First-principles data

| Crystal | Space group | Case | Method | Result |
|---|---|---|---|---|
| Li3Sb | Fm-3m | +1.6% uniaxial strain along [110], other dimensions held | PBEsol | mean distance to the nearest neighbour 2.810 Å; shortest distance from Sb to its first shell of neighbours 2.809 Å; longest distance from Sb to its first shell of neighbours 2.842 Å |
| B2 GaRu | - | +2% biaxial strain in the (110) plane, other dimensions held | PBEsol | mean distance to the nearest neighbour 2.606 Å; shortest distance from Ga to its first shell of neighbours 2.606 Å; longest distance from Ga to its first shell of neighbours 2.641 Å |
| PbSn2 | Fm-3m, no. 225 | on the lattice of PtSn2 | PBEsol | mean distance to the nearest neighbour 2.796 Å; mean distance from the Pb site to its 8 nearest neighbours 2.796 Å |
| ruthenium aluminide | P3m1, no. 156 | on the lattice of AgAl | PBEsol | mean distance to the nearest neighbour 2.636 Å; mean distance from the Ru site to its 12 nearest neighbours 2.789 Å |
| Hg2SeTe | P-4m2, no. 115 | on the lattice of Cd2SeTe | PBEsol | mean distance to the nearest neighbour 2.698 Å; mean distance from the Hg site to its 4 nearest neighbours 2.726 Å |
| Al4La | I4/mmm, no. 139 | on the lattice of SrAl4 | PBEsol | mean distance to the nearest neighbour 2.772 Å; mean distance from the La site to its 16 nearest neighbours 3.467 Å |
| PtAl | Pnma | on the lattice of PtSi | PBEsol | mean distance to the nearest neighbour 2.470 Å; mean distance from the Al site to its 8 nearest neighbours 2.603 Å |
| hexagonal close-packed rhenium | - | +2.4% biaxial strain in the (0001) plane, other dimensions held | PBEsol | mean distance to the nearest neighbour 2.753 Å; shortest distance from Re to its first shell of neighbours 2.753 Å; longest distance from Re to its first shell of neighbours 2.817 Å |